Calculated properties

| compound | space group | theory | volume per atom [Å³ per atom] |
|---|---|---|---|
| As1 F6 Hg2 | I4/mmm, #139 | r2SCAN+rVV10 | 17.6 |
| Cs1 Ga1 P1 | P4_2/mcm, #132 | HSEsol | 46.1 |